{"compound": "Xe(111)/hexagonal CuAlO2(10-10) heterointerface", "method": "r2SCAN+rVV10 with HSE06 band edges", "Ev(Xe) - Ev(CuAlO2) [eV]": -1.97, "Ec(Xe) - Ec(CuAlO2) [eV]": 1.50}
{"compound": "trigonal SiO2(10-10)/InGaN2(010) [wurtzite (10-10)] heterointerface", "method": "r2SCAN+rVV10 with HSE06 band edges", "Ev(SiO2) - Ev(InGaN2) [eV]": -2.70, "Ec(SiO2) - Ec(InGaN2) [eV]": 3.57}
{"compound": "rhombohedral Al2O3(01-12)/rhombohedral Ga2O3(01-12) heterointerface, lattice match 2", "method": "r2SCAN+rVV10 with HSE06 band edges", "Ev(Al2O3) - Ev(Ga2O3) [eV]": -0.642, "Ec(Al2O3) - Ec(Ga2O3) [eV]": 2.92, "observed": "the interface of Al2O3 with Ga2O3: conduction band offset = 2.23 eV (Al2O3's edge is the higher, single crystal, Al2O3 by ALD, XPS Kraut method); the interface of Ga2O3 with Al2O3: valence band offset = 0.86 eV (Al2O3's edge is the higher, film, sputtered Al2O3, type II, XPS)"}
{"compound": "YScO3(001)/PbZrO3(100) heterointerface", "method": "r2SCAN+rVV10 with HSE06 band edges", "Ev(YScO3) - Ev(PbZrO3) [eV]": -1.41, "Ec(YScO3) - Ec(PbZrO3) [eV]": 1.36}
{"compound": "Fm-3m NaF(100) on Fm-3m KCl(100), fit 2", "method": "r2SCAN+rVV10 with HSE06 band edges", "Ev(NaF) - Ev(KCl) [eV]": -1.06, "Ec(NaF) - Ec(KCl) [eV]": 1.19}
{"compound": "hexagonal BN(0001)/SeO2(100) heterointerface", "method": "r2SCAN+rVV10 with HSE06 band edges", "Ev(BN) - Ev(SeO2) [eV]": 2.67, "Ec(BN) - Ec(SeO2) [eV]": 3.17}
{"compound": "PbSe(100)/Ge(100) heterointerface", "method": "r2SCAN+rVV10 with HSE06 band edges", "Ev(PbSe) - Ev(Ge) [eV]": -0.390, "Ec(PbSe) - Ec(Ge) [eV]": -0.750}
{"compound": "BaBr2(100)/ScAlN2(010) [wurtzite (10-10)] heterointerface", "method": "r2SCAN+rVV10 with HSE06 band edges", "Ev(BaBr2) - Ev(ScAlN2) [eV]": -2.57, "Ec(BaBr2) - Ec(ScAlN2) [eV]": -1.59}
{"compound": "BaZnF4(010)/tetragonal PbTiO3(100) heterointerface", "method": "r2SCAN+rVV10 with HSE06 band edges", "Ev(BaZnF4) - Ev(PbTiO3) [eV]": -3.12, "Ec(BaZnF4) - Ec(PbTiO3) [eV]": 1.19}
{"compound": "Li3PO4(110)/ZnSiN2(120) heterointerface, lattice match 3", "method": "r2SCAN+rVV10 with HSE06 band edges", "Ev(Li3PO4) - Ev(ZnSiN2) [eV]": -2.71, "Ec(Li3PO4) - Ec(ZnSiN2) [eV]": 0.377}
{"compound": "P-3m1 SnS2(0001) on Fm-3m HfO2(111)", "method": "r2SCAN+rVV10 with HSE06 band edges", "Ev(SnS2) - Ev(HfO2) [eV]": 0.112, "Ec(SnS2) - Ec(HfO2) [eV]": -3.04}
{"compound": "NaTmS2(10-14)/WSe2(0001) heterointerface", "method": "r2SCAN+rVV10 with HSE06 band edges", "remark": "4f levels left out", "Ev(NaTmS2) - Ev(WSe2) [eV]": -0.637, "Ec(NaTmS2) - Ec(WSe2) [eV]": 1.11}
{"compound": "SnSe(100) [Pnma]/BaCu2Se2(001) heterointerface", "method": "r2SCAN+rVV10 with HSE06 band edges", "Ev(SnSe) - Ev(BaCu2Se2) [eV]": -0.697, "Ec(SnSe) - Ec(BaCu2Se2) [eV]": -1.40}
{"compound": "SrF2(111)/HfS2(0001) heterointerface, lattice match 2", "method": "r2SCAN+rVV10 with HSE06 band edges", "Ev(SrF2) - Ev(HfS2) [eV]": -2.62, "Ec(SrF2) - Ec(HfS2) [eV]": 4.61}
{"compound": "LiF(100)/Na4OI2(001) heterointerface", "method": "r2SCAN+rVV10 with HSE06 band edges", "Ev(LiF) - Ev(Na4OI2) [eV]": -4.44, "Ec(LiF) - Ec(Na4OI2) [eV]": 3.68}
{"compound": "orthorhombic BaTiO3(100)/Ba2CaWO6(001) heterointerface", "method": "r2SCAN+rVV10 with HSE06 band edges", "Ev(BaTiO3) - Ev(Ba2CaWO6) [eV]": 0.405, "Ec(BaTiO3) - Ec(Ba2CaWO6) [eV]": -0.325}